r²SCAN+rVV10 run on Sn₂PaSe₄ [Pbam] finished: heat of formation = -0.92 eV atom⁻¹
r2SCAN meta-GGA run on CuPt₄Nb₅ [P4/mmm] finished: heat of formation = -0.54 eV atom⁻¹
r2SCAN meta-GGA run on Mo3Ni2N [P4132] finished: heat of formation = -0.27 eV atom⁻¹
r2SCAN meta-GGA run on Co3Ni4Pd [C2/m] finished: heat of formation = 0.03 eV atom⁻¹
r²SCAN+rVV10 run on Rb3Ag2Br7 [I4/mmm] finished: heat of formation = -1.20 eV atom⁻¹
r²SCAN+U run on CaMn₂P₂O₈ [C2/c] finished: heat of formation = -2.69 eV atom⁻¹
r2SCAN meta-GGA run on Ti3Bi [Cmcm] finished: heat of formation = -0.16 eV atom⁻¹
r²SCAN+rVV10 run on TcKCl₃ [C2/c] finished: heat of formation = -1.48 eV atom⁻¹
r2SCAN meta-GGA run on Ga₄In₃Ba₂Ge [P4̄m2] finished: heat of formation = -0.45 eV atom⁻¹
r2SCAN meta-GGA run on InPd₂Gd₂ [P4/mbm] finished: heat of formation = -0.87 eV atom⁻¹
r²SCAN+rVV10 run on CeHICl [P3̄m1] finished: heat of formation = -1.74 eV atom⁻¹
r2SCAN meta-GGA run on Ca3Ce2NpN6 [C2/m] finished: heat of formation = -1.52 eV atom⁻¹
r2SCAN meta-GGA run on Np₂CuLi₃S₆ [C2/m] finished: heat of formation = -1.50 eV atom⁻¹
r2SCAN meta-GGA run on TaHfSr₂O₆ [Fm3̄m] finished: heat of formation = -3.35 eV atom⁻¹
r²SCAN+U run on Sn₂NpNaI₈ [P2/m] finished: heat of formation = -0.96 eV atom⁻¹
r²SCAN+rVV10 run on Ba3MnPaS6 [R-3c] finished: heat of formation = -2.13 eV atom⁻¹
r2SCAN meta-GGA run on BaHg2TcF8 [P-1] finished: heat of formation = -2.51 eV atom⁻¹
r2SCAN meta-GGA run on AlCrW [Pnma] finished: heat of formation = -0.03 eV atom⁻¹
r²SCAN+rVV10 run on Hf₃Te₄ [P6₃/m] finished: heat of formation = -0.87 eV atom⁻¹
r²SCAN+rVV10 run on Hf2Sb2S7 [Imm2] finished: heat of formation = -1.01 eV atom⁻¹
r2SCAN meta-GGA run on Ga₂Ir₂Y₃ [Pbcm] finished: heat of formation = -0.91 eV atom⁻¹
r2SCAN meta-GGA run on CrB [Pnma] finished: heat of formation = -0.39 eV atom⁻¹; vs lab value: CrB (Cmcm): formation enthalpy -75.31 kJ/mol, or -0.3903 eV/atom (298 K)
r2SCAN meta-GGA run on Sc2Pd3Ag4 [C2/m] finished: heat of formation = -0.46 eV atom⁻¹
r2SCAN meta-GGA run on tetragonal spinel NbZnLiO₄ [P4₃22] finished: heat of formation = -2.47 eV atom⁻¹
r2SCAN meta-GGA run on Rb3PdF6 [P21/c] finished: heat of formation = -2.44 eV atom⁻¹
r2SCAN meta-GGA run on KCu3Cl6 [C2/m] finished: heat of formation = -1.00 eV atom⁻¹
r2SCAN meta-GGA run on Ni₇La₃Si₄ [C2/m] finished: heat of formation = -0.59 eV atom⁻¹
r²SCAN+rVV10 run on InAc₂NaTe₄ [P2/m] finished: heat of formation = -1.43 eV atom⁻¹
r²SCAN+rVV10 run on SnAg₂K₃Cl₉ [P3̄m1] finished: heat of formation = -1.49 eV atom⁻¹
r2SCAN meta-GGA run on Sn₃Ni₂Sc [I4/mmm] finished: heat of formation = -0.29 eV atom⁻¹
r²SCAN+rVV10 run on Ba2Sr2Sb2S [I4/mmm] finished: heat of formation = -1.58 eV atom⁻¹
r2SCAN meta-GGA run on K₃NaN₂O₆ [P3̄m1] finished: heat of formation = -1.06 eV atom⁻¹